Within HSE06, the (Sc$_{\mathrm{Si}}$ + C$_{\mathrm{i}}$) complex in 4H-SiC [P6$_3$mc] (4H polytype, charge 0, spin 1/2, on the quasi-cubic site of Si, about Cs symmetry, nucleus: Sc with 6 C at 2.09 to 2.61 Å, part of the defect, 2.34 Å from the atom with the most spin) (remark: transition-metal guests' couplings missed their lab check) is found to have a ⁴⁵Sc isotropic hfc constant of -32.7 MHz and an axial anisotropic part b of the scandium-45 hyperfine tensor (A∥ = a + 2b) of 8.11 MHz. The (Cd$_{\mathrm{Ga}}$ + Sc$_{\mathrm{Ga}}$) complex in gallium nitride GaN (charge 0, spin 1/2, about Cs symmetry, nucleus: Sc with 4 N at 2.04 to 2.07 Å, part of the defect, 5.2 Å from the atom with the most spin) was studied in PBEsol on HSE06 geometries (remark: transition-metal guests' couplings missed their lab check), where its ⁴⁵Sc isotropic hfc constant equals 4.90 MHz and its axial anisotropic part b of the scandium-45 hyperfine tensor (A∥ = a + 2b) equals 1.67 MHz.